DFT results

compound, system, method, remark, result
amorphous In-Ga-Zn oxide (In:Ga:Zn = 3:2:1), "O atom (bonded to 2 In and 1 Ga at 1.82 to 2.12 Å) (the lower in coupling of 2 such), defect-free, quenched sample 1", DFT (r2SCAN), such values missed their lab check; a learned potential made the glass, ¹⁷O NMR quadrupolar coupling parameter C_Q 5.42 MHz; electric field gradient asymmetry parameter 0.58
(2×1)-reconstructed Si(100) surface with each dimer atom capped by a single H, "etch step (*Si)2(*SiH)SiH + HCl(g) → (*Si)2SiHCl + *SiH2 (HCl breaking the Si-Si dimer bond; biaxially strained by +2%), 1.23 nm² surface cell", rev-vdW-DF2//r2SCAN+rVV10, not checked against measurements, E_ads of the reactant (negative if bound) -0.14 eV; E(product) − E(separated reactants) -0.94 eV
"gallium zinc oxide (amorphous, 5 Ga per 1 Zn)", "Ga atom (neighbours O at 1.85, 1.86, 1.91 and 1.96 Å; nearest metal Ga at 2.78 Å; 1.59 Å from the defect) at an O vacancy (charge +1; the missing O was bonded to 2 Ga and 1 Zn; nearest metals Ga at 1.6 Å, Ga at 1.7 Å, Zn at 2.2 Å, Ga at 2.9 Å and Ga at 3.2 Å)", HSE06 on r2SCAN geometries, not checked against measurements; a learned potential made the glass; this method's Ga and In couplings were 30 to 70% too small in two measured radicals; the isotropic part lacks core polarization; this form is never the stable one in HSE06, ⁶⁹Ga isotropic hyperfine coupling constant 857 MHz; ⁶⁹Ga principal HFCC (smallest in magnitude) 821 MHz; ⁶⁹Ga hyperfine coupling Ayy (intermediate-magnitude principal value) 824 MHz; ⁶⁹Ga hyperfine tensor eigenvalue of greatest magnitude 925 MHz
water interstitial (H2O or 2 OH) in amorphous In-Ga-Zn oxide of atomic ratio In:Ga:Zn = 4:2:3, "at a site beside a void where it rests at charge 0 as two hydroxyls, with O bonded to In at 2.21 Å, In at 2.24 Å, Zn at 2.44 Å, and O bonded to In at 2.17 Å, In at 2.21 Å", DFT (r2SCAN), "a learned potential made the glass; not checked against measurements, and a related check on crystals missed; one site in one model", energy of two hydroxyls relative to the intact molecule -0.45 eV
the gas-phase reaction Ge(OiPr)4 → GeH(OiPr)3 + Me2CO, -, ωB97M-V//PBE0-D3(BJ), not checked against measurements, ΔH_rxn at 298 K 99.2 kJ mol⁻¹; Gibbs free energy change of the reaction at 298 K and 1 bar 40 kJ mol⁻¹; Gibbs free energy change of the reaction at 500 K and 1 bar -1 kJ mol⁻¹; Gibbs free energy change of the reaction at 700 K and 1 bar -43 kJ mol⁻¹
"(10-10) surface of α (corundum, R-3c) Al2O3", "with water at a chemical potential of -1.0 eV from a free molecule's energy at 0 K, lowest termination found", r2SCAN+rVV10, this method missed its lab check, surface energy 1.24 J/m²
an isolated pair of neutral Cl and Te atoms, "lowest electronic state found, spin-unrestricted", scalar-relativistic LDA, unlike r2SCAN's, N↑ − N↓ at 0.3 Å separation 1
orthorhombic (Pca2_1) Hf₀.₅Zr₀.₅O₂(001) ferroelectric capacitor with W(110) electrodes at zero bias, "8 cation planes thick, ordered alloy, bcc W strained to fit the film, single domain, polarization counted from cubic fluorite, with Si in place of all the outermost cations at its top interface, polarized toward the top interface, planes counted from the interface that the polarization points away from", r2SCAN+rVV10, not checked against measurements, "avg. cation Bader charge, cation plane no. 7 2.67 e; avg. cation Bader charge, cation plane no. 8 2.18 e"
"B–F hydrolysis of [B(OH)₂F-F]⁻ (aq, HF-assisted)", "dissociative reaction path, 1 M etchant, 3 added explicit waters", ωB97M-V/C-PCM//B3LYP-D4, this method missed its lab check, "relative Gibbs energy of the pre-reactive complex (25 °C, separated reactants as zero) 7.6 kJ mol⁻¹; Gibbs energy of the first transition state relative to the separated reactants (B-F breaks and H transfer, 25 °C) 62.0 kJ/mol; Gibbs free energy of the intermediate (bond cleaved, nothing in its place) relative to the separated reactants at 25 °C 29.7 kJ mol⁻¹; ΔG(TS2, B–O formation + H transfer) vs. separated reactants at 25 °C 42.3 kJ mol⁻¹; Gibbs energy ΔG of the post-reactive complex relative to the reactants at infinite separation (25 °C) 31.4 kJ mol⁻¹"
reaction MoH2(Cp)* → MoH2* + (Cp)* on Mo(110), -, optB88-vdW//rev-vdW-DF2, the same calculation in rev-vdW-DF2 missed its lab check, activation energy (Ea) relative to the adsorbed reactant state 0.49 eV
"Al(110) surface carrying 2.2 adsorbed fluorine atoms per nm², with no termination before adsorption", "reaction 1/2 F2(g) → F(surface), 0.90 nm² surface cell", RPBE//r2SCAN+rVV10, r2SCAN+rVV10 missed its lab check, average ΔE of reaction over the coverage range from zero to the present coverage -4.13 eV; average ΔE of reaction over the coverage range from 1.1 per nm² to the present coverage -4.10 eV
a-Si₃N₄ surface bearing 4.3 NH₂ groups and 4.3 NH groups per nm², "reaction N-H* + MoCl5 → N-MoCl4* + HCl at a full inhibitor layer of butanoic acid (bound by nPrCOOH + NH2* → C4H7O2* + NH3; 4.3 per nm²), 1.16 nm² supercell", r2SCAN+rVV10, not checked against measurements; its edge-sharing tetrahedra may be unusually reactive; one patch of a glass that a learned potential made; the separated products may be too high; the slab has a lower form, net reaction energy with reactants and products at infinite separation -0.11 eV
gas-phase dissociation Mo(iPrCp)H2 → Mo(iPrCp)H + H, -, PBE0-D3(BJ)//ωB97X-D3(BJ), not checked against measurements; a ground state's spin is unsure, bond dissociation energy (BDE) at 0 K 2.73 eV
decomposition of adsorbed CuO(hfac) to adsorbed CuO and adsorbed hfac on Cu(111), hfac: hexafluoroacetylacetonate, RPBE//rev-vdW-DF2, this method puts whole depositions too far uphill, ΔrE for separately adsorbed species 1.13 eV
antipolar o-Hf₀.₅Zr₀.₅O₂ (Pbca) with 12.5% of cation sites occupied by Y and 12.5% by Ta, "fully relaxed Hf₁₂Zr₁₂Y₄Ta₄O₆₄ supercell, one special quasi-random structure", DFT (PBEsol), not checked against measurements, energy relative to the polar o-phase (Pca2_1) -11.9 meV per formula unit
Cu2O(100) with 5.6 bridging OH per nm² (a model of copper's native oxide), "reaction C3H9OSi* + H2O → C3H10OSi + OH* at a full inhibitor layer of (dimethylamino)trimethylsilane (bound by SiMe3(NMe2) + H* → SiC3H9* + C2H7N; 2.8 per nm²), 1.43 nm² cell", r2SCAN+rVV10, this method missed its lab check on layers' densities and losses; the gaseous product is hardly bound there, "final-state energy with products adsorbed, relative to reactants at infinite separation 0.37 eV"
third intermediate in the aqueous cleavage of the Sn-O bond of Sn(CH3)(OH)2-OSn(OH)2CH3 (a cluster model of a tin-oxo resist) by oxalic acid, "3 further explicit waters, etchant at 1 mol/L, a path on which the metal first binds the new group; at this point: with the bond whole and a new group other than water on the metal", B3LYP-D4/C-PCM, -, length of the Sn–O bond to the leaving group 2.157 Å
hexagonal La₂O₃, "oxygen divacancy (Va(O)–Va(O)), charge -2, spin 1, on the O site with 6 La at a mean 2.73 Å and the O site with 4 La at a mean 2.39 Å, about Cs symmetry, nucleus: La with 6 O at 2.41 to 3.05 Å, with the most spin", DD-PBE0 on HSE06 geometries, -, Voronoi spin population of the atom 0.477 electrons
CHC* adlayer on Sc–Si-terminated ScSi(010) (axis lengths c < a < b), surface cell area 1.16 nm², r2SCAN+rVV10//rev-vdW-DF2, not checked against measurements, "average formation energy per adsorbate at a coverage of 0.9 nm⁻², relative to gas-phase CH₄ and H₂ 3.29 eV; average formation energy per adsorbate at a coverage of 1.7 nm⁻², relative to gas-phase CH₄ and H₂ 3.24 eV; average formation energy per adsorbate at a coverage of 2.6 nm⁻², relative to gas-phase CH₄ and H₂ 3.41 eV; average formation energy per adsorbate at a coverage of 4.3 nm⁻², relative to gas-phase CH₄ and H₂ 3.58 eV; average formation energy per adsorbate at a coverage of 5.2 nm⁻², relative to gas-phase CH₄ and H₂ 3.64 eV; average formation energy per adsorbate at a coverage of 6.0 nm⁻², relative to gas-phase CH₄ and H₂ 3.69 eV"
"freestanding (001)-oriented HfO₂ thin film 6 cation layers thick, cut from the ferroelectric orthorhombic Pca2_1 phase", "polar axis c, 1×2 cell, with 2 × (OH⁻ added on the positive face and H⁺ added on the negative face), doped with 1 Nb for Hf and 1 N for O per 52 Å² cell, dopants in the outermost cation layer at the polarization's negative face", LDA on r2SCAN+rVV10 geometries, the same calculation in r2SCAN+rVV10 missed its lab check, segregation energy from the film's middle (negative if favorable) -1.006 eV per Nb
"indium gallium oxide (amorphous, 1 In per 2 Ga)", "O atom (neighbours Ga at 1.87 Å (which has 3 O), In at 2.17 Å (6 O), In at 2.21 Å (6 O); 2.49 Å from the defect) at an O vacancy (charge +1; the missing O was bonded to 1 In and 2 Ga; nearest metals Ga at 1.8 Å, Ga at 2.0 Å, In at 2.3 Å, In at 3.3 Å and Ga at 3.5 Å)", DFT (r2SCAN), a learned potential made the glass; it may ionize in a larger cell; this form is never the stable one in HSE06, s-like net spin within the atom's PAW radius 0.010 electrons; on-site p spin magnetisation within the PAW radius 0.067 electrons
"methyl-terminated amorphous SiO₂ with residual OH (2.8 Si-CH₃ and 1.4 OH per nm²), a model of SiOCH", "dicarbonyl(cyclopentadienyl)(ethyl)ruthenium adsorbed on a full inhibitor layer of acetic acid (bound by AcOH + OH* → C2H3O2* + H2O; 0.7 per nm²), 1.45 nm² supercell", transition-state theory on optB88-vdW//r2SCAN+rVV10, not checked against measurements; one patch of a glass that a learned potential made; the slab may have a lower form; with estimated vibrations, common logarithm of k_des in s⁻¹ for the molecularly adsorbed species leaving intact at 150 °C 10.3; common logarithm of k_des in s⁻¹ for the molecularly adsorbed species leaving intact at 250 °C 11.8; common logarithm of k_des in s⁻¹ for the molecularly adsorbed species leaving intact at 350 °C 12.8
Si-N bond breaking by F⁻(aq) in SiCN modeled as a Si(OH)₃-NHSi(CH₃)₃ cluster, "associative alternative to the lowest reaction path identified, at 1 M etchant with 3 more explicit waters", ωB97M-V/C-PCM//B3LYP-D4, this method missed its lab check; ωB97M-V's Si-N barriers are far below those from measured etch rates, Gibbs free energy barrier at 25 °C (largest rise from the reactants or any preceding minimum) 84.9 kJ mol⁻¹
amorphous InGaZnO₄ capped with amorphous HfO₂, Ga atom (bonded to 4 O at 1.82 to 1.90 Å; 2.9 Å from the defect's centre; 6.9 Å into the amorphous InGaZnO4 from the interface) at an O vacancy (charge +2; 5.2 Å into the amorphous InGaZnO4 from the interface) in a stack, PBEsol ΔSCF on HSE06 geometries, atoms' shifts narrowly missed their lab check; one small model of the interface; includes a wider rearrangement of the stack; atoms move off their sites, "Ga 2p CLS vs. mean BE inside defect-free a-InGaZnO₄ -0.02 eV; Ga 2p ΔBE (initial-state part, ref. mean BE inside a-InGaZnO₄ without the defect) -0.03 eV; screening contribution to the Ga 2p binding-energy shift with respect to the average inside the a-InGaZnO₄ without the defect 0.01 eV"